Calculated properties

- monoclinic hafnium oxide, (0 1 0) face, 7.7-Å-thick slab: DFT-LDA IP 3.94 eV
- C15 TaV2 (#227), titanium replacing tantalum (Ti_Ta), 1 out of 8: GGA-PBEsol (remark: doubtful) density of electronic states g(E) within roughly 0.4 eV on either side of the Fermi level 1.110 states/eV per atom